When an aluminum substitutional on silicon (site 1 of 10) in SnSi₅ (space group P3m1, no. 156) (1 in 30) is calculated with r2SCAN, the lattice constant a is 3.945 Å, the lattice constant c is 19.90 Å, the mean distance from the doped site to its 4 nearest neighbours is 2.569 Å and the change in volume per atom is 0.290 %.

When a neutral Sc vacancy in Sc3InS (space group Pm-3m) (40-atom cell) is calculated with r2SCAN, the density of states within about 0.4 eV of the Fermi level is 0.566 states/eV per atom.

We ran r²SCAN+rVV10 on a (010)-oriented surface of LiLa₂ReO₆ (space group P2₁/c, no. 14) (11.3 Å film) and found that its net magnetic moment is 0.20 μB per atom.

When the (110) surface of HfZr3NbN5 (space group I4mm) (9.0 Å film) is calculated with LDA (remark: doubtful: it includes the strain energy of another functional's geometry), the surface energy is 1.87 J/m².

When a ruthenium substitutional on cobalt in Mn₃Co (space group Pm-3m, no. 221) (1 in 8) is calculated with MACE-MPA-0 (machine-learned potential), the substitution energy is 0.49 eV.

When a (001)-oriented surface of Pt₂Ag (space group P2₁/m, no. 11) (8.3 Å film) is calculated with EAM (force field), the surface energy is 1.61 J/m².

When a (11-20)-cut slab of silver indium selenide (about 9 Å thick (on the ordered crystal's own axes), with S for the outermost Se) is calculated with LDA, the electron affinity is 5.06 eV.

We ran r2SCAN on Tl₂TeCl₄I₂ (space group I4/m, no. 87) and found that its volume is 33.7 Å³ per atom.